DFT results

| Compound | Space group | Theory | Remark | Result |
|---|---|---|---|---|
| VTi3Zr4As4 | C2/m, #12 | PET-MAD-S 1.6 (machine-learned potential) | - | shear modulus (Hill average) 59.27 GPa; Young's modulus (Hill average) 153.1 GPa; highest zone-centre vibration of the computed cell 332.8 cm⁻¹; energy of mixing from ZrTiAs and ZrVAs in the I4/mmm structure -7.016 meV/atom; Poisson's ratio (Hill average) 0.292; longitudinal speed of sound in a polycrystal 5.453 km/s |
| Zn2BeHgS4 | R3m, #160 | PET-OMat-S (machine-learned potential) | - | shear modulus (Hill average) 28.57 GPa; Young's modulus (Hill average) 74.91 GPa; elastic constant C11 100.5 GPa; elastic constant C12 42.63 GPa; elastic constant C13 43.01 GPa; elastic constant C33 142.9 GPa |
| Ga2AlInAsSb3 | Pm, #6 | PBEsol | - | shear modulus (Hill average) 27.17 GPa; Young's modulus (Hill average) 69.44 GPa; highest zone-centre vibration of the computed cell 318.2 cm⁻¹; energy of mixing from InAl3AsSb3 and InGa3AsSb3 in the Pm structure 1.647 meV/atom; Poisson's ratio (Hill average) 0.278; Vickers hardness (empirical estimate) 4.103 GPa |
| CsRbLi4F6 | Cmmm | PBEsol | - | shear modulus (Hill average) 20.34 GPa; Young's modulus (Hill average) 53.49 GPa; Poisson's ratio (Hill average) 0.315; longitudinal speed of sound in a polycrystal 4.392 km/s; transverse speed of sound in a polycrystal 2.281 km/s |
| Lu2Ba3O6 | I4/mmm, #139 | MACE-MPA-0 (machine-learned potential) | - | shear modulus (Hill average) 31.03 GPa; Young's modulus (Hill average) 83.11 GPa; elastic constant C11 125.6 GPa; elastic constant C12 105.5 GPa; elastic constant C13 50.08 GPa; elastic constant C33 123.7 GPa |
| PtTi2S4Se2 | P3m1, #156 | HSE06+D3(BJ) | - | shear modulus (Hill average) 35.90 GPa; Young's modulus (Hill average) 87.56 GPa; elastic constant C11 158.0 GPa; elastic constant C12 39.99 GPa; elastic constant C13 21.47 GPa; elastic constant C33 54.27 GPa |
| Na2La2SSe3 | P3m1 | SevenNet-0+D3(BJ) (machine-learned potential) | - | shear modulus (Hill average) 13.77 GPa; Young's modulus (Hill average) 36.58 GPa; elastic constant C11 67.96 GPa; elastic constant C12 25.75 GPa; elastic constant C13 19.79 GPa; elastic constant C33 55.13 GPa |
| TaNb2P3 | I41md | PBEsol | - | shear modulus (Hill average) 116.1 GPa; Young's modulus (Hill average) 293.5 GPa; elastic constant C11 353.8 GPa; elastic constant C12 172.6 GPa; elastic constant C13 139.1 GPa; elastic constant C33 281.6 GPa |
| YSO | Cmce, #64 | SevenNet-l3i5 (machine-learned potential) | - | shear modulus (Hill average) 39.76 GPa; Young's modulus (Hill average) 104.7 GPa; Poisson's ratio (Hill average) 0.316; longitudinal speed of sound in a polycrystal 5.734 km/s; transverse speed of sound in a polycrystal 2.973 km/s; elastic Debye temperature 386.4 K |
| LiCsS | P4/nmm, #129 | PET-OMAD-S (machine-learned potential) | - | shear modulus (Hill average) 15.82 GPa; Young's modulus (Hill average) 38.19 GPa; elastic constant C11 46.65 GPa; elastic constant C12 12.38 GPa; elastic constant C13 14.34 GPa; elastic constant C33 26.34 GPa |
| VCu2LiSe3S | Cm, #8 | PET-OMat-S (machine-learned potential) | - | shear modulus (Hill average) 11.04 GPa; Young's modulus (Hill average) 28.46 GPa; highest zone-centre vibration of the computed cell 438.4 cm⁻¹; energy of mixing from LiCu2VSe4 and LiCu2VS4 in the P-42m structure -2.877 meV/atom; Poisson's ratio (Hill average) 0.289; longitudinal speed of sound in a polycrystal 3.039 km/s |
| HgCs2SiSe4 | I-4, #82 | PET-OMAD-S (machine-learned potential) | - | shear modulus (Hill average) 6.71 GPa; Young's modulus (Hill average) 18.29 GPa; elastic constant C11 41.79 GPa; elastic constant C12 28.09 GPa; elastic constant C13 14.41 GPa; elastic constant C33 22.49 GPa |
| InAlN2 | P-4m2, #115 | PBEsol | - | shear modulus (Hill average) 78.69 GPa; Young's modulus (Hill average) 203.9 GPa; highest zone-centre vibration of the computed cell 648.1 cm⁻¹; energy of mixing from AlN and InN in the F-43m structure 52.99 meV/atom; Poisson's ratio (Hill average) 0.296; longitudinal speed of sound in a polycrystal 7.010 km/s |
| TiHf3C4 | Pmmm, #47 | PET-OMat-S (machine-learned potential) | - | shear modulus (Hill average) 162.0 GPa; Young's modulus (Hill average) 394.2 GPa; Poisson's ratio (Hill average) 0.217; longitudinal speed of sound in a polycrystal 6.404 km/s; transverse speed of sound in a polycrystal 3.850 km/s; elastic Debye temperature 553.9 K |
| CoPt2Cu | P4/mmm | SevenNet-0 (machine-learned potential) | - | shear modulus (Hill average) 52.01 GPa; Young's modulus (Hill average) 142.0 GPa; elastic constant C11 274.5 GPa; elastic constant C12 122.0 GPa; elastic constant C13 143.0 GPa; elastic constant C33 223.7 GPa |
| Ti2LiAs3 | P-4m2, #115 | PET-OMat-S (machine-learned potential) | - | shear modulus (Hill average) 40.36 GPa; Young's modulus (Hill average) 105.7 GPa; elastic constant C11 139.8 GPa; elastic constant C12 62.64 GPa; elastic constant C13 71.66 GPa; elastic constant C33 142.2 GPa |
| PbMn4Nb | F-43m, #216 | MACE-MPA-0 (machine-learned potential) | - | shear modulus (Hill average) 46.61 GPa; Young's modulus (Hill average) 127.5 GPa; elastic constant C11 218.3 GPa; elastic constant C12 131.5 GPa; elastic constant C44 48.87 GPa; Poisson's ratio (Hill average) 0.368 |
| Pt3Hf2Ca | P4/mmm, #123 | MACE-MPA-0 (machine-learned potential) | - | shear modulus (Hill average) 41.20 GPa; Young's modulus (Hill average) 109.9 GPa; elastic constant C11 166.8 GPa; elastic constant C12 95.36 GPa; elastic constant C13 74.92 GPa; elastic constant C33 166.7 GPa |
| VCu2AuSe4 | P-42m, #111 | PET-OMAD-S (machine-learned potential) | - | shear modulus (Hill average) 18.67 GPa; Young's modulus (Hill average) 47.89 GPa; elastic constant C11 65.87 GPa; elastic constant C12 19.18 GPa; elastic constant C13 20.74 GPa; elastic constant C33 79.22 GPa |
| Al2Ga2SiO8 | C2/m | MACE-MPA-0 (machine-learned potential) | - | shear modulus (Hill average) 97.38 GPa; Young's modulus (Hill average) 245.9 GPa; highest zone-centre vibration of the computed cell 828.5 cm⁻¹; energy of mixing from Al4SiO8 and Ga4SiO8 in the C2/m structure -8.937 meV/atom; Poisson's ratio (Hill average) 0.263; longitudinal speed of sound in a polycrystal 8.313 km/s |
| half-Heusler HfIrAs | F-43m | PBEsol | - | shear modulus (Hill average) 61.56 GPa; Young's modulus (Hill average) 165.2 GPa; elastic constant C11 240.5 GPa; elastic constant C12 140.1 GPa; elastic constant C44 70.56 GPa; Poisson's ratio (Hill average) 0.341 |
| Hg2Cd2MgSe5 | R3m, #160 | PET-OMat-S (machine-learned potential) | - | shear modulus (Hill average) 14.79 GPa; Young's modulus (Hill average) 39.83 GPa; elastic constant C11 68.00 GPa; elastic constant C12 33.38 GPa; elastic constant C13 28.73 GPa; elastic constant C33 70.82 GPa |
| Mo6NbHf | P4/mmm, #123 | PET-OMat-S (machine-learned potential) | - | shear modulus (Hill average) 79.23 GPa; Young's modulus (Hill average) 211.8 GPa; elastic constant C11 317.6 GPa; elastic constant C12 186.2 GPa; elastic constant C13 146.6 GPa; elastic constant C33 353.4 GPa |
| Sc4RuIr3 | I4/mmm | PET-OMat-S (machine-learned potential) | - | shear modulus (Hill average) 76.45 GPa; Young's modulus (Hill average) 198.1 GPa; elastic constant C11 260.9 GPa; elastic constant C12 118.6 GPa; elastic constant C13 103.8 GPa; elastic constant C33 277.6 GPa |
| La2MgSiO6 | R-3, #148 | PBEsol | doubtful: two programs disagree under PBEsol | shear modulus (Hill average) 67.29 GPa; Young's modulus (Hill average) 179.1 GPa; elastic constant C12 155.1 GPa; Poisson's ratio (Hill average) 0.331; longitudinal speed of sound in a polycrystal 6.412 km/s; transverse speed of sound in a polycrystal 3.225 km/s |
| SrBiSbSnO6 | R3, #146 | MACE-MPA-0 (machine-learned potential) | doubtful: the cell is unstable against strain in DFT | shear modulus (Hill average) 8.76 GPa; Young's modulus (Hill average) 23.87 GPa; elastic constant C11 89.60 GPa; elastic constant C12 59.80 GPa; elastic constant C13 0.52 GPa; elastic constant C33 29.27 GPa |
| VTiCSi | P-3m1, #164 | PET-OMAD-S (machine-learned potential) | - | shear modulus (Hill average) 125.1 GPa; Young's modulus (Hill average) 305.2 GPa; elastic constant C11 307.6 GPa; elastic constant C12 102.3 GPa; elastic constant C13 120.7 GPa; elastic constant C33 335.7 GPa |
| SnIn2ZnSb4 | I-42m, #121 | LDA | - | shear modulus (Hill average) 24.44 GPa; Young's modulus (Hill average) 62.78 GPa; elastic constant C11 70.37 GPa; elastic constant C12 37.44 GPa; elastic constant C13 37.30 GPa; elastic constant C33 71.45 GPa |
| ZnTl2SiTe4 | I-42m, #121 | SevenNet-0 (machine-learned potential) | - | shear modulus (Hill average) 5.35 GPa; Young's modulus (Hill average) 14.91 GPa; elastic constant C11 29.91 GPa; elastic constant C12 21.98 GPa; elastic constant C13 16.56 GPa; elastic constant C33 43.24 GPa |
| CuCa3Sr | Pm-3m, #221 | PET-OMAD-S (machine-learned potential) | - | shear modulus (Hill average) 11.99 GPa; Young's modulus (Hill average) 30.53 GPa; elastic constant C11 45.27 GPa; elastic constant C12 11.04 GPa; elastic constant C44 9.42 GPa; Poisson's ratio (Hill average) 0.273 |
| AlGaInAs3 | Cc, #9 | PBEsol | - | shear modulus (Hill average) 35.63 GPa; Young's modulus (Hill average) 90.46 GPa; Poisson's ratio (Hill average) 0.270; Vickers hardness (empirical estimate) 5.380 GPa; longitudinal speed of sound in a polycrystal 4.776 km/s |
| MgScZnNi | F-43m | PET-OMat-S (machine-learned potential) | - | shear modulus (Hill average) 31.87 GPa; Young's modulus (Hill average) 84.55 GPa; elastic constant C11 104.8 GPa; elastic constant C12 69.42 GPa; elastic constant C44 47.28 GPa; Poisson's ratio (Hill average) 0.327 |